Computed values

## amorphous InGaZnO4 (cooled at 3 K/ps), In atom (neighbours O at 2.09, 2.10, 2.19, 2.20 and 2.22 Å; nearest metal Zn at 3.25 Å; 3.51 Å from the defect) at an O vacancy (charge +1; the missing O was bonded to 3 Ga; nearest metals Ga at 1.8 Å, Ga at 2.0 Å, Ga at 2.4 Å, Ga at 2.8 Å and Zn at 3.4 Å)
LAK on r2SCAN geometries results
remark: a learned potential made the glass; this form is never the stable one in HSE06
s-projected atomic spin population (PAW sphere): -0.001 electrons
n$_{p}$↑ − n$_{p}$↓ within the atomic PAW sphere: -0.002 electrons
d-projected spin population within the atomic PAW sphere: 0.000 electrons